Calculated properties

With r2SCAN+rVV10, we obtain for zb-ZnO:Al with Al on 12.5% of cation sites and compensating cation vacancies on 6.25% (relaxed lattice parameters and positions (zero stress), one Zn39Al6O48 SQS, no configurational averaging) a volume per cation site of 22.89 Å³.
Calculations on one He atom in LaAlO3 in the amorphous state (at one cell's bottleneck, in a ring of 2 Al, 2 La and 4 O atoms, centred 1.2 Å from the nearest atom of the undisturbed glass, closest contact He to O 2.18 Å, at the transition state) with r2SCAN+rVV10 (remark: a learned potential made the glass; bonds of the glass change) yield a Bader charge of He of -0.04 e, a largest displacement of an atom of the glass of 1.00 Å and a strain energy of the glass of 0.53 eV.
With r2SCAN+rVV10//rev-vdW-DF2, we obtain for HI adsorbed on Si-terminated IrSi(011) (axes b < a < c) precovered with 8.9 I per nm² (1.57 nm² cell) (remark: the same calculation in rev-vdW-DF2 missed its lab check on clean surfaces) an adsorption energy (negative if bound) of -0.35 eV.
With DFT-HSE06, we obtain for Zr on Ga's site in GaAlSb2 (space group P-4m2) (an ordered alloy, with the pure elements as reservoirs) (remark: a hybrid suits this metal reservoir poorly; not checked against measurements) a formation energy with Fermi level in mid gap of 1.24 eV, a most stable charge with Fermi level in mid gap of 1 e, a formation energy with Fermi level at valence band top (charge +1) of 0.69 eV and a formation energy with Fermi level at valence band top (charge 0) of 1.27 eV.
Calculations on the band of the antisymmetric Si-C stretch of CH3 bonded to Si (mixed with the rock of CH3 bonded to Si; skeletal bend at Si bonded to two C, N and O; one mode per cell) at the reacting site after the step O-H* + SiMe3(NC4H8) → O-SiMe2(NC4H8)* + CH4 on a-SiO2 with 4.1 surface OH sites per nm² (1.5 nm² surface cell) with r2SCAN+rVV10 (remark: not checked against measurements; one small patch, and a learned potential made the glass; the product may have lower forms) yield an infrared intensity (per cell, field normal to the surface) of 2.9 km/mol.
With DFT-r2SCAN, we obtain for substitutional Os on the Ti site in tetragonal STO (space group I4/mcm) (total spin moment of 1 μB in the -1 charge state and 0 μB in the -2 charge state) (remark: depends on the cell's size; may include a distortion of the host itself) a mass-weighted displacement ΔQ between the charge states (-1/-2) of 0.85 amu^½ Å and a largest displacement of an atom between the charge states (-1/-2) of 0.03 Å.
With optB88-vdW//rev-vdW-DF2, we obtain for Al(C2H5)3Cl adsorbate on Ni2Al3(10-11), Al-terminated (remark: the same calculation in rev-vdW-DF2 missed its lab check) a formation energy (against Al(s), CH4(g), HCl(g) and H2(g)) of 0.70 eV.
With RPBE//rev-vdW-DF2, we obtain for the reaction Al(N(CH3)2)2Cl* → Al(N(CH3)2)Cl* + N(CH3)2* on Al/Cu-terminated θ-CuAl2(101) an activation barrier from the adsorbed reactant of 0.52 eV and an energy of the transition state relative to the gas-phase reactant of -0.39 eV.
With DFT-r2SCAN, we obtain for interstitial Zr in cubic BAs (space group F-43m) (in the lowest form on its migration path) (remark: not checked against measurements) a lowest principal value of the elastic dipole (positive if it expands the crystal) (charge 0) of 12.9 eV, a middle principal value of the elastic dipole (positive if it expands the crystal) (charge 0) of 12.9 eV and a highest principal value of the elastic dipole (positive if it expands the crystal) (charge 0) of 52.5 eV.
Calculations on the reaction Al(CH3CH(CH2)CH3)3* → Al(CH3CH(CH2)CH3)2* + CH3CH(CH2)CH3* on Al/Sc-terminated Al3Sc(111) precovered with 2.0 Me-amd per nm² (2.03 nm² cell, Me-amd: N,N'-dimethylacetamidinate) with harmonic transition-state theory on RPBE//rev-vdW-DF2 (remark: the layer rearranges into a higher form than its reference, and a lower one may exist; may be too fast, as any rise to the separated fragments isn't counted) yield a log10 of the reaction probability per collision from the gas (300 °C, if the layer doesn't block it) of -27.4.
With r2SCAN on HSE06 geometries, we obtain for substitutional Ir on the Zn site in ZnO (zinc oxide) (charge +1, spin 1, about Cs symmetry, nucleus: O with 4 Zn at 1.95 to 1.97 Å, 4.97 Å from the atom with the most spin, mean of 2 alike) a quadrupole coupling eQVzz/h of ¹⁷O of -0.45 MHz and a net spin on the atom (in its Voronoi cell) of 0.007 electrons.
Calculations on the recoil ejection of HfF from the surface of hydroxylated monoclinic HfO2(001), with 7.6 bridging OH per nm², then modified (added HF: 0.9 per nm²) (COM kick to HfF along the outward normal, 6 Hf-O bonds to slab, group's Hf at depth 1.90 Å from topmost atom, A_cell = 1.06 nm², T = 0 K) with RPBE on r2SCAN geometries (remark: not checked against measurements) yield a frozen-atom removal energy (to take neutral HfF far away with every atom frozen) of 18.04 eV.
Calculations on cyclo[CH2CH2CH2CH2CH2CH2CH2CH2](ads) on Pt(111) with optB88-vdW//rev-vdW-DF2 (remark: the same calculation in rev-vdW-DF2 missed its lab check) yield an adsorption energy (negative if bound) of -0.98 eV and a formation energy (against CH4(g) and H2(g)) of 4.48 eV.
With DFT-r2SCAN, we obtain for an O atom (bonded to 1 In, 1 Ga and 1 Zn; 3.12 Å from the defect) at interstitial H (charge -1; as H on metal; nearest metals Zn at 1.6 Å, Zn at 1.7 Å, Ga at 3.0 Å, Ga at 3.1 Å and Zn at 3.6 Å) in amorphous indium gallium zinc oxide with an atomic ratio of In:Ga:Zn = 1:1:4 (remark: such values missed their lab check; a learned potential made the glass; usually not the lowest form at this charge) a quadrupole coupling C_Q of ¹⁷O of 5.20 MHz and a field-gradient asymmetry η of 0.76.
With r2SCAN+rVV10, we obtain for the etch step (*N)2(*NH)SiH + HF(g) + HF(g) → (*N)2(*NH)SiF + HF(g) + H2(g) (HF replacing H, with a second HF as the proton's relay) on β-Si3N4(0001) with 6.0 Si-H and 6.0 NH per nm² (1.50 nm² cell) a Si-F distance at the transition state (a bond that the reaction forms) of 2.04 Å, a F-H distance at the transition state (a bond that the reaction forms) of 1.14 Å, a H-H distance at the transition state (a bond that the reaction forms) of 0.86 Å, a F-H distance at the transition state (a bond that the reaction breaks, shorter of two) of 1.14 Å, a F-H distance at the transition state (a bond that the reaction breaks, longer of two) of 1.34 Å and a Si-H distance at the transition state (a bond that the reaction breaks) of 1.67 Å.
Calculations on an O atom (in C4H10AlO; bonded to C and Al, and to W of the surface) of the adsorbed product of the step AlMe2(OiPr) → AlMe(OiPr)* + Me* on bare W(110) (coverage 0.88 per nm²) with PBEsol ΔSCF on r2SCAN+rVV10 geometries (remark: its lab check passed, but had no case like this; the product may have lower forms) yield a core-level O 1s binding energy (from the Fermi level, calibrated to one measured line) of 531.82 eV.
Calculations on near-interface O vacancy in GeO2/Ge(001) (d = 4.8 Å from interface 1 into a-GeO2, local coordination 2 × Ge) with HISS (remark: one site in one model; one charge is only metastable; not converged with the cell's size; the same calculation in HSE06 missed its lab check) yield a transition level above valence band of Ge (+2/+1) of -1.20 eV.
Calculations on the reaction Al(CH3CH(CH2)CH3)3* → Al(CH3CH(CH2)CH3)2* + CH3CH(CH2)CH3* on Al-terminated RuAl(100) precovered with 1.9 CH3CH(CH2)CH3 per nm² (supercell area of 1.61 nm²) with rev-vdW-DF2 yield a Al-C distance in the transition state (breaking bond) of 3.68 Å, a magnitude of the transition state's imaginary frequency (rigid slab) of 146 cm-1, a net Bader charge on the adsorbate in the transition state of -0.43 e and a zero-point correction to the forward barrier of -0.04 eV.
With DFT-r2SCAN, we obtain for an O atom (bonded to 3 In and 1 Zn; 2.96 Å from the defect) at interstitial H (charge -1; as H on metal; nearest metals In at 1.7 Å, Zn at 1.8 Å, In at 2.1 Å, In at 3.3 Å and In at 3.4 Å) in amorphous In-Zn oxide (In:Zn = 2:1) (remark: such values missed their lab check; a learned potential made the glass; usually not the lowest form at this charge) a quadrupole coupling C_Q of ¹⁷O of -1.04 MHz and a field-gradient asymmetry η of 0.57.
Calculations on diffusion of the interstitial H along the coincidence interface of RuAl(110) with Ti-terminated TiN(111) (periodic interface cell with 13:21 surface cells, 11.3° between the lattices, TiN strain 1.7% × -1.2%) with DFT-PBEsol (remark: the same calculation in r2SCAN missed its lab check; an idealized interface) yield a migration barrier (along [001]) of 0.69 eV, a migration barrier (along [1-10]) of 0.69 eV, a migration barrier in the easiest direction minus the bulk's of 0.51 eV and a migration barrier in the easiest direction minus the bulk's, plus the segregation energy of -0.15 eV.
Calculations on the removal of one surface atom as GaF3(g) on GaN(10-10) with one F atop each top-layer Ga and one H atop each top-layer N, after 8.1 HF/nm² uptake (0.99 nm² supercell) with RPBE//r2SCAN+rVV10 (remark: not checked against measurements; a rebuilt layer, which a real surface needn't reach; an upper bound) yield a removal energy (at the easiest site found, with any ligands taken from the surface) of 1.26 eV.
Calculations on the metal with the most spin at an O vacancy holding one H (charge 0; with one electron trapped on metals) in amorphous InGaZnO4 of low density (4.75 g/cm³) with DFT-r2SCAN (remark: not checked against measurements; a learned potential made the glass; this method's Ga and In couplings were 30 to 70% too small in two measured radicals; the isotropic part lacks core polarization; such forms are almost never the stable ones; most sites may ionize in a larger cell) yield an isotropic ⁶⁹Ga hyperfine coupling (mean over 5 sites where that is Ga) of 2512 MHz, an isotropic ⁶⁹Ga hyperfine coupling (lowest of 5 sites where that is Ga) of 1666 MHz, an isotropic ⁶⁹Ga hyperfine coupling (highest of 5 sites where that is Ga) of 4288 MHz and a scatter (1σ) of the isotropic ⁶⁹Ga hyperfine coupling (over 5 sites where that is Ga) of 1045 MHz.
With DFT-r2SCAN, we obtain for an O atom (bonded to 1 In and 3 Zn at 1.95 to 2.25 Å) in amorphous indium gallium zinc oxide with an atomic ratio of In:Ga:Zn = 3:2:1 (melt-quench model no. 7, without defects) (remark: such values missed their lab check; a learned potential made the glass; the sign means little, as η is near 1) a quadrupole coupling C_Q of ¹⁷O of -2.04 MHz and a field-gradient asymmetry η of 0.91.
Calculations on a pair made of substitutional Cl on the O site and the F interstitial in m-zirconium dioxide (charge +1, spin 1/2, on the O site with 3 Zr at a mean 2.09 Å, about C1 symmetry, nucleus: Zr with 7 O at 2.06 to 2.26 Å, 2.26 Å from the atom with the most spin) with DFT-HSE06 (remark: this charge is never the stable one; the isotropic part lacks core polarization) yield an axial ⁹¹Zr hyperfine coupling b (A∥ = a + 2b) of 0.44 MHz.
With HSE06 (partly with r2SCAN force constants) + T-matrix and Boltzmann transport, we obtain for interstitial Al in zinc-blende GaP (space group F-43m) (charge +1, no free-carrier scattering, 1e20 defects/cm³) (remark: the same calculation in r2SCAN missed its lab check on dopants that give free carriers; the defect's scattering is probably a little low; may not be converged in the phonon mesh) a reduction of the lattice thermal conductivity at 300 K of 69 % and an added thermal resistivity at 300 K of 19 m K/kW.
With HISS, we obtain for a vacancy of O in theta-Al2O3 (space group C2/m) (on the O site with 3 Al neighbours at a mean 1.83 Å, net spin 0 μB at charge +2 and 1 μB at charge +1) (remark: one charge is never the lowest (negative U); such values missed their lab check) a vertical emission energy if radiative (electron capture at charge +2) of 1.11 eV, a vertical photoionization energy (electron release from charge +1) of 6.09 eV, a vertical emission energy if radiative (hole capture at charge +1) of 1.74 eV and a vertical photoionization energy (hole release from charge +2) of 6.73 eV.
With HSE06-D3(BJ)//r2SCAN+rVV10, we obtain for the etch step (*Ge)GeH3 → *GeH + GeH2(g) (GeH2 leaving; once the site has reacted with 2 H2) on H/Si0.5Ge0.5(100)-(2×1) at a coverage of one H on each dimer atom (cell area 1.22 nm²) (remark: r2SCAN+rVV10 missed its lab check on barriers; a lower path may exist; one random arrangement of the alloy; the products lie above the transition state; the saddle covers only part of the step) an activation barrier of 1.51 eV and an overall barrier (largest rise from any state to a later one, desorption included) of 2.28 eV.
Calculations on aqueous acid attack by H3O⁺ on cluster-modeled SiO2 (Si(OH)2F-OSi(OH)3) with hydrolytic Si-O bond rupture (1 extra explicit H2O, etchant concentration 1 mol/L, stepwise via adduct) with DLPNO-CCSD(T)/CBS//B3LYP-D4 plus ωB97M-V/SMD solvation (remark: this method missed its lab check; the change with temperature is unreliable; with so few waters the barrier may be far off) yield a log10 of the Eyring rate per bond in s⁻¹ (80 °C, 1 mol/L of etchant) of -2.8 and a log10 of the Eyring rate per bond in s⁻¹ (160 °C, 1 mol/L of etchant) of -1.6.
With PBEsol + non-self-consistent spin-orbit coupling on rescaled r2SCAN geometries, we obtain for a free-standing 0.63 nm diameter [0001] nanowire of Pd2Al3 (space group P-3m1) (10 atoms per repeat, as Al6Pd4) a calculated band gap of 0.24 eV.
Calculations on a freestanding Hf0.5Zr0.5O2 membrane with (110) faces and 6 cation layers, derived from the tetragonal P42/nmc polymorph (Miller indices for a 3.6 × 3.6 × 5.2 Å cell, alternating Hf and Zr planes, 1 × (3 O → 2 N) per face per 26 Å² cell) with one-shot HSE06 on r2SCAN+rVV10 orbitals and geometries (remark: not checked against measurements; it may have no barrier to the lower form; only metastable; the k-mesh can miss a band edge) yield an electron affinity (from the bulk band edge, face with the higher vacuum level) of 3.06 eV and an electron affinity (from the bulk band edge, face with the lower vacuum level) of 1.43 eV.
Calculations on substitutional Hg on the Ge site in rutile germania (space group P4_2/mnm) (charge +1, spin 1/2, about D2h symmetry) with PBEsol on HSE06 geometries yield a net spin on all the Ge atoms of 0.01 electrons, a net spin on all the Hg atoms of 0.24 electrons and a net spin on all the O atoms of 0.75 electrons.
With harmonic transition-state theory on RPBE//rev-vdW-DF2, we obtain for the reaction Al(N(CH3)2)3* → Al(N(CH3)2)2* + N(CH3)2* on Al/Ni-terminated NiAl(110) precovered with 3.0 (Cp) per nm² (supercell area of 1.64 nm²) (remark: the layer rearranges into a higher form than its reference, and a lower one may exist; may be too fast, as any rise to the separated fragments isn't counted) a log10 of the reaction probability per collision from the gas (300 °C, if the layer doesn't block it) of -29.1.